* In dangling bond (backed by two As and two O) with Si in place of the In near the interface of Al2O3 on In-terminated InAs(001), 1.0 Å into the InAs from interface 1, the upper cation-terminated (001) face of InAs against Al2O3: HSE (remark: one site in one model; one charge is only metastable; the defect moves or rebonds away from this site; this method missed its lab check) Fermi level position above the InAs VBM where the stable charge state changes between +2 and 0 0.90 eV, Fermi level position above the InAs VBM where the stable charge state changes between +1 and 0 0.71 eV